Calculated properties

formula	space group	system	functional	remark	result
Cr5Te6Se2	C2/m	V substituting for Cr (next to 1 Cr, 1 Se and 5 Te), 1 in 10	DFT (r2SCAN)	-	lattice constant a 12.40 Å; lattice constant b 7.801 Å; lattice constant c 8.982 Å; mean distance from the doped site to its 7 nearest neighbours 2.793 Å; change in volume per atom -0.172 %
SrMgGe(100) slab	Pnma	3.9 Å thick	DFT (r2SCAN)	-	mean distance to the nearest neighbour 2.965 Å; distance between the film's outermost nuclei 2.767 Å; shortest distance between two atoms 2.803 Å
NbIrNi4	F-43m	-	HISS	-	density of states within about 0.4 eV of the Fermi level 0.623 states/eV per atom
ordered Sn0.5Ge6.5C	Cm	-	DFT (r2SCAN)	-	density of states within about 0.4 eV of the Fermi level 0.101 states/eV per atom
TaPt2Ni	Pmmn	(100) surface, 4.4 Å film	DFT (PBEsol)	doubtful: the cell's symmetry or starting geometry may have kept it from a lower structure	work function 5.09 eV
ScCoCuSn	F-43m	neutral v(Sc), cell size N_atoms = 32	DFT (r2SCAN)	-	mean outward shift of the defect site's first shell of neighbours -0.565 Å; largest shift of a host atom 1.131 Å
ordered InSe0.5S0.5(100) slab	P2/m	18.5 Å thick	hybrid DFT (HSE06)	-	calculated band gap 0.00 eV
Rb2KCoH6	Fm-3m	-	hybrid DFT (HSE06)	-	calculated widest gap near the Fermi level 4.403 eV; calculated gap between filled and empty levels 4.403 eV
Hf3ZrS2Se6	Cm	neutral v(Se) (site 1 of 4), cell size N_atoms = 36	HSE06+D3(BJ)	-	calculated widest gap near the Fermi level 1.445 eV; calculated gap between filled and empty levels 0.000 eV
TiP2O6F2	P-3m1	sheet, 2L	r2SCAN+D3(BJ)	-	electron effective mass 1.04 electron masses
SrTe (strontium telluride)	P6_3/mmc	(10-10) surface, 4.0 Å thick	hybrid DFT (HSE06)	-	mean distance to the nearest neighbour 3.198 Å; distance between the film's outermost nuclei 1.687 Å; shortest distance between two atoms 3.198 Å
Rh2Ni5Al7	P2/m	neutral v(Al) (site 2 of 4), 28-atom supercell, referenced to the pure elements	SOGGA	-	formation energy 2.93 eV
La2SiBr2	C2/m	-	rev-vdW-DF2	-	lattice constant a 7.565 Å; lattice constant b 4.380 Å; lattice constant c 10.27 Å; density 4.688 g/cm³; mean distance to the nearest neighbour 3.062 Å; mean distance from Si to its 6 nearest neighbours 3.047 Å
Cr2Ir3B5	Imm2	neutral v(Ir) (4-fold site), 50-atom supercell, referenced to the pure elements	DFT (PBEsol)	-	formation energy 3.51 eV
ordered Sn0.5Si0.5O2	Cmmm	-	DFT (r2SCAN)	-	calculated band gap 2.99 eV
PtPd2Te6(10-10) slab	R-3	8.1 Å thick	hybrid DFT (HSE06)	doubtful: it includes the strain energy of another functional's geometry	surface energy 0.64 J/m²
ScZr3In3	-	(0001) film, ~12 Å thick, indexed on the ordered crystal's axes, outermost In replaced by Cd	hybrid DFT (HSE06)	doubtful: this k-mesh is coarse for a metal	work function 3.98 eV
MgCdZn2Te4(11-20) slab	P3m1	4.4 Å thick	vdW-DF2	-	ionization energy 5.94 eV
NiAlGe	F-43m	Pd substituting for Ni, 1 in 8	MS-B86bl	doubtful: it includes the strain energy of another functional's geometry	substitution energy -0.16 eV
GaAl2P2As	I-4m2	-	DD-PBE0	-	calculated widest gap near the Fermi level 2.166 eV; calculated gap between filled and empty levels 2.166 eV
HfAuIn	I4/mmm	(110) surface, 4.8 Å film	hybrid DFT (HSE06)	-	work function 4.22 eV
Ti2Nb5Mo(100) slab	I4/mmm	6.8 Å thick	hybrid DFT (HSE06)	-	work function 4.72 eV
CdZn2STe2	Imm2	Br(S), 1 of 5 replaced	WC	doubtful: it includes the strain energy of another functional's geometry	substitution energy 1.06 eV
In2NAs	P1	neutral F interstitial, 24-atom cell, from the pure elements	PET-MAD-S 1.6 (machine-learned potential)	-	formation energy -2.66 eV